Simulation summary

crystal & symmetry & functional & result \\
\hline
LaHf$_2$Ir$_2$ & I4/mmm & r²SCAN & ρ 13.04 g/cm3; formation energy with respect to competing phases -15 meV atom⁻¹; E$_{coh}$ 7.08 eV/atom; electronic density of states at the Fermi level N(E$_F$) 0.84 per eV per atom \\
Pd$_4$Al$_3$Ge & Im-3m & r²SCAN & ρ 8.35 g/cm3; formation energy with respect to competing phases 121 meV atom⁻¹; E$_{coh}$ 4.56 eV/atom; electronic density of states at the Fermi level N(E$_F$) 0.28 per eV per atom \\
CoSn$_3$ & Cmce & r²SCAN & ρ 8.16 g/cm3; formation energy with respect to competing phases 91 meV atom⁻¹; E$_{coh}$ 3.54 eV/atom; electronic density of states at the Fermi level N(E$_F$) 0.33 per eV per atom \\
Sc$_{15}$Ru$_8$IrPt$_7$Si & Cm & GGA-PBEsol & ρ 9.89 g/cm3; formation energy with respect to competing phases 40 meV atom⁻¹; electronic density of states at the Fermi level N(E$_F$) 0.24 per eV per atom \\